Calculated properties

Formula & Case & Functional & Mean Bader charge on Ge atoms [e] & Mean Bader charge on Zr atoms [e] & Mean Bader charge on Ti atoms [e] & Mean Bader charge on O atoms [e] \\
\hline
germanium and titanium co-doped ZrO$_{2}$, monoclinic P21/c polymorph, 6.25% and 6.25% of cation sites respectively & unstressed, disorder represented by a single Zr$_{28}$Ge$_{2}$Ti$_{2}$O$_{64}$ quasirandom cell & r2SCAN+rVV10 & 2.51 & 2.68 & 2.36 & -1.33 \\